Computed values

gaseous Au(OH) (name: hydroxogold) was studied in ωB97X-D3(BJ), where its harmonic wavenumber of normal mode 1 of 3 in order of increasing frequency equals 569 cm⁻¹, its harmonic wavenumber of normal mode 2 of 3 in order of increasing frequency equals 951 cm⁻¹ and its harmonic wavenumber of normal mode 3 of 3 in order of increasing frequency equals 3847 cm⁻¹.
polar orthorhombic (Pca21) HfO2 with Sc on 6.25% of the cation sites and compensating vacancies on 1.56% of the O sites ((001) film at -3% biaxial strain, one quasi-random Hf30Sc2O63 cell, uniform polarization reversal with oxygen crossing the cation planes, through Pbcm) was studied in PBEsol (remark: the same calculation in r2SCAN+rVV10 missed its lab check; real films switch at far lower fields), where its E$_{c}$,int from the path's maximum slope, forward direction equals 19.9 MV/cm and its intrinsic coercive field for backward switching, from the steepest slope of the energy path equals 21.5 MV/cm.